Task: estimate the r2SCAN ΔSCF on r2SCAN+rVV10 geometries result for a surface Rh atom (bonded to 9 Rh, and to O of the adsorbate; 0.1 Å above the adsorbate-free surface's top heavy atom) beside the adsorbed product of the step MoO2Cl* → MoO2* + Cl* (earlier: MoO2Cl2 dissociates at its bond to Cl) on bare Rh(111) slab (surface coverage 1.01 nm⁻²) (remark: its lab check passed, but had no case like this; the product may have lower forms).
Answer: Rh 3d5/2 core-level binding energy (CLBE, Fermi-level reference, aligned to one measured peak) 307.15 eV, ΔEB(Rh 3d5/2) relative to the substrate line -0.07 eV, Rh 3d5/2 CLS in the initial-state approximation, relative to the substrate peak -0.16 eV and screening component of the substrate-referenced rhodium 3d5/2 binding-energy shift 0.09 eV

Q: What does r²SCAN give for an O atom (bonded to 1 In, 2 Ga and 1 Zn; 2.77 Å from the defect) at an O vacancy holding one H (charge -1; as H on metal; the missing O was bonded to 3 In; nearest metals In at 1.6 Å, In at 2.1 Å, In at 2.2 Å, Ga at 2.9 Å and Ga at 3.5 Å) in amorphous phase of InGaZnO4 (3 K/ps quench) (remark: such values missed their lab check; a learned potential made the glass; metals trap two of the electrons, and in HSE06 such forms are almost never as stable as charge +1)?
A: The ¹⁷O NMR quadrupolar coupling parameter C_Q is 4.90 MHz and the quadrupolar asymmetry is 0.52.

Q: What does RPBE give for a substitutional copper impurity at the ruthenium site (CuRu) in cubic ruthenium monoaluminide (RuAl) (Pm-3m) (remark: not checked against measurements)?
A: The defect formation energy relative to the lowest-energy Cu site at the Ru-rich limit where a native defect becomes spontaneous is 0.00 eV, the defect formation energy relative to the lowest-energy Cu site at the Al-rich limit where a native defect becomes spontaneous is 0.00 eV and the relative formation energy of Cu (most stable site = 0) at chemical potentials midway between the two limits is 0.00 eV.

Q: What does r2SCAN+rVV10 give for the reaction Si-CH3 + H2O → Si-OH + CH4 of one molecule with one Si-CH3 bond in porous organosilicate glass (SiCOH) with two methyl groups to three Si (modelled as Si27C18O45H54) (at one 1.84 Å bond picked as typical, with the attacked Si bonded to 3 O and 1 C, and the leaving C to 3 H and 1 Si at angles of 111°, 111° and 111° to the bond, with the molecule beside it, before it reacts) (remark: the glass is a bond-switching model)?
A: The separation between the Si under attack and the departing C is 1.83 Å, the Si(attacked)–O(molecule) distance is 3.71 Å, the distance between the O of the molecule and the transferred H is 0.97 Å and the leaving C–transferred H separation is 3.05 Å.

Q: What does ωB97M-V//ωB97X-D3(BJ) give for GeCl(OH)2⁺ → OH⁺ + GeCl(OH) (gas phase) (remark: not checked against measurements)?
A: The fragmentation energy at 0 K is 7.00 eV.

Task: estimate the r2SCAN-D4//ωB97X-D3(BJ) result for the metathesis reaction MoO2F2 + Al(CH3)3 → MoO2(CH3)F + Al(CH3)2F in the gas phase (remark: not checked against measurements).
Answer: ΔH_rxn at 298 K -70.2 kJ mol⁻¹

Q: What does ωB97X-D3(BJ) give for the reactant complex of the gas-phase reaction Ru(chd)(CO)2 + cyclo[NHSiH2NHSiH2] → RuH(cyclo[NSiH2NHSiH2])(chd)(CO)2 (singlet; second reactant: a molecular model of a silazane ring of two Si; surface modeled: silicon nitride; chd: 1,3-cyclohexadiene)?
A: The H-N internuclear distance for the bond broken in going from reactants to products is 1.00 Å, the Mayer bond order of the reaction's scissile H–N bond is 0.94, the ruthenium–hydrogen distance for the bond that the reaction forms is 3.96 Å, the Mayer bond index of the Ru-H bond that the reaction creates is 0.00, the ruthenium–nitrogen distance for the bond that the reaction forms is 3.61 Å and the Mayer bond index of the Ru-N bond that the reaction creates is 0.02.

Q: What does rev-vdW-DF2 give for a 4-layer stack of H-MoTe2 in AbA BcB AbA BcB stacking (sites lettered from the bottom, anions in capitals, in an applied vertical field D/ε0, positive upward, atoms held fixed, steps are vacuum above minus below, without the applied field's own drop) (remark: not checked against measurements)?
A: The potential step ΔV under a vertical field of 2 V/nm is 5062.2 mV.